First-principles data

compound, method, dipole moment [D]
gaseous TiH3F, ωB97X-D3(BJ), 0.71